First-principles data

Formula & Symmetry & Case & Theory & Remark & Result \\
\hline
HgZn5S3Te3 & P3m1 & neutral Zn-on-Te antisite (site 2 of 3), 36-atom cell & vdW-DF-cx & - & calculated energy separation between the highest filled and lowest empty states 0.000 eV \\
PtS & P4$_{2}$/m & Co substituting for Pt (site 3 of 3), 12.5% Co & TM & - & calculated energy separation between the highest filled and lowest empty states 0.106 eV \\
Ge$_{7}$Si & Pm & neutral Ge vacancy (site 1 of 14), 32-atom cell & HISS & doubtful: the moment doesn't fit the electron count, so bands are partly filled on this k-mesh & calculated energy separation between the highest filled and lowest empty states 0.000 eV; net magnetic moment of the simulation cell (spin only) 0.755 Bohr magnetons; maximum local spin moment 0.137 Bohr magnetons \\
WMo2Se2Te4 & P-6m2 & Bi substituting for Te (site 2 of 2), 1 in 16 & rVV10 & doubtful: the moment doesn't fit the electron count, so bands are partly filled on this k-mesh & calculated energy separation between the highest filled and lowest empty states 0.000 eV \\
Si$_{4}$Ge$_{3}$Sn & Cmm2 & neutral Sn vacancy, 32-atom cell & LDA & - & calculated energy separation between the highest filled and lowest empty states 0.000 eV \\
CaSn4Se5 & Immm & Bi substituting for Sn (site 2 of 2), 1 in 12 & r2SCAN+SOC & - & calculated energy separation between the highest filled and lowest empty states 0.000 eV \\
WMoSSe$_{3}$ & P$\bar{6}$m2 & Bi substituting for Mo, 1 in 6 & HSE06 & - & calculated energy separation between the highest filled and lowest empty states 0.000 eV \\
Ga$_{2}$Al$_{2}$AsSb$_{3}$ & Cm & - & HSEsol & - & calculated energy separation between the highest filled and lowest empty states 0.131 eV \\
W$_{2}$S$_{2}$SeTe & P3m1 & Sb substituting for Te (site 1 of 2), 1 in 8 & vdW-DF2 & - & calculated energy separation between the highest filled and lowest empty states 0.000 eV \\
Ti$_{4}$SnTe$_{8}$ & R$\bar{3}$m & neutral Ti vacancy (site 2 of 2), 26-atom cell & vdW-DF2 & - & calculated energy separation between the highest filled and lowest empty states 0.000 eV \\
In$_{2}$AlAs$_{3}$ & P6$_{3}$mc & Cd substituting for In (site 1 of 2), 1 in 16 & HSEsol & - & calculated energy separation between the highest filled and lowest empty states 0.000 eV \\
Ba3Sn2O7 & I4/mmm & Bi substituting for Sn, 1 in 4 & HSE06 & - & calculated energy separation between the highest filled and lowest empty states 0.000 eV \\
Mg$_{2}$Ac$_{4}$Ni$_{2}$O$_{11}$N & P4/mmm & middle pair & HSE06 & doubtful: the cell's symmetry or starting geometry may have kept it from a lower structure & calculated energy separation between the highest filled and lowest empty states 0.339 eV \\
TaAs$_{2}$ & C2/m & neutral antisite Ta on the As sublattice (8-fold site), 36-atom cell & HISS & - & calculated energy separation between the highest filled and lowest empty states 0.131 eV \\
2H-WTe$_{2}$ & - & Sn substituting for W, 1 in 8 & HSE06 & - & calculated energy separation between the highest filled and lowest empty states 0.000 eV \\
SnSi$_{2}$Ge$_{3}$ & Pm & - & PBEsol & - & calculated energy separation between the highest filled and lowest empty states 0.053 eV \\
CuIn$_{3}$As$_{2}$Se$_{2}$ & P$\bar{4}$m2 & neutral As vacancy, 32-atom cell & AM05 & - & calculated energy separation between the highest filled and lowest empty states 0.000 eV \\
MgLaZnIn & F$\bar{4}$3m & Hg substituting for Zn, 1 in 8 & LDA & - & calculated energy separation between the highest filled and lowest empty states 0.000 eV \\
CaZnSb$_{2}$ & C2/m & Al substituting for Zn, 1 in 8 & HSE06 & - & calculated energy separation between the highest filled and lowest empty states 0.000 eV \\
Ag$_{2}$CuVTe$_{4}$ & P$\bar{4}$2m & Cd substituting for Cu, 1 in 4 & r2SCAN & - & calculated energy separation between the highest filled and lowest empty states 0.083 eV \\
AgInSe$_{2}$ & R$\bar{3}$m & As substituting for Ag, 1 in 13 & r2SCAN+D3(BJ)-ATM & - & calculated energy separation between the highest filled and lowest empty states 0.000 eV \\
wurtzite CdTe & P63mc & Ge substituting for Te, 25% Ge & HSE06 & - & calculated energy separation between the highest filled and lowest empty states 0.000 eV \\
zincblende AlN & - & Co substituting for Al, 3.7% Co & DD-RSH-CAM & - & calculated energy separation between the highest filled and lowest empty states 4.064 eV; net magnetic moment of the simulation cell (spin only) 4 Bohr magnetons; maximum local spin moment 3.246 Bohr magnetons \\
In6AsSb5 & P1 & Pb substituting for In (site 3 of 6), 1 in 18 & PBEsol & - & calculated energy separation between the highest filled and lowest empty states 0.000 eV \\
Sn$_{2}$Ge$_{9}$Si & Cm & - & HSE06 & - & calculated energy separation between the highest filled and lowest empty states 0.000 eV \\
C40 MoSi$_{2}$ & - & Ir substituting for Mo, 1 in 9 & HSE06 & - & calculated energy separation between the highest filled and lowest empty states 0.000 eV \\
Hf$_{5}$S$_{8}$Se$_{2}$ & P3m1 & Cl substituting for Se (site 1 of 2), 1 in 6 & M08-HX & - & calculated energy separation between the highest filled and lowest empty states 0.000 eV \\
SnSi$_{3}$ & P1 & neutral Si vacancy (site 4 of 6), 32-atom cell & HSE06 & - & calculated energy separation between the highest filled and lowest empty states 0.000 eV \\
hexagonal perovskite Ba$_{5}$Nb$_{4}$O$_{15}$ & - & Cd substituting for Nb (3-fold site), 1 in 4 & HSE06 & - & calculated energy separation between the highest filled and lowest empty states 2.002 eV; net magnetic moment of the simulation cell (spin only) 3 Bohr magnetons; maximum local spin moment 0.851 Bohr magnetons \\
Rb3BiF6 & R3 & neutral F vacancy (site 2 of 2), 30-atom cell & DSH & - & calculated energy separation between the highest filled and lowest empty states 4.342 eV; net magnetic moment of the simulation cell (spin only) 1 Bohr magnetons; maximum local spin moment 0.176 Bohr magnetons \\
TiMo2Se2Te4 & P3m1 & - & M06-SX & - & calculated energy separation between the highest filled and lowest empty states 0.031 eV \\
Li$_{4}$Mg$_{2}$SiGe & Cmm2 & neutral F at an interstitial site, 32-atom cell & vdW-DF & - & calculated energy separation between the highest filled and lowest empty states 0.000 eV \\